First-principles data

| Crystal | System | Method | Remark | Bond dissociation energy at 0 K [eV] |
|---|---|---|---|---|
| gas-phase dissociation PhEt → Ph + C2H5 | parent molecule: ethylbenzene | ωB97M-V//ωB97X-D3(BJ) | not checked against measurements | 4.35 |
| GeClBr2 → GeClBr + Br (gas phase) | - | ωB97M-V//ωB97X-D3(BJ) | not checked against measurements | 1.32 |